{"compound": "cyclo[CH(CH2CH3)CH2CH2CH2CH2] adsorbed on Ir(111)", "method": "r2SCAN+rVV10//rev-vdW-DF2", "remark": "the same calculation in rev-vdW-DF2 missed its lab check", "adsorbate binding energy (negative = attractive) [eV]": -1.11, "energy of formation from CH₄(g) and H₂(g) [eV]": 4.16}